formula  space group  functional  result
LiCu3TiSe4  P-43m  GGA-PBE  density 4.89 g/cm³; energy above competing phases -47 meV/atom; cohesive energy 3.83 eV/atom
Fe2F5  C2  r2SCAN+U  density 3.78 g/cm³; energy above competing phases 86 meV/atom
LuVO3 perovskite  -  r²SCAN  density 8.36 g/cm³; energy above competing phases -15 meV/atom; cohesive energy 6.77 eV/atom
Mn3W2Br12  P3  r2SCAN+U+rVV10  density 5.20 g/cm³; energy above competing phases 55 meV/atom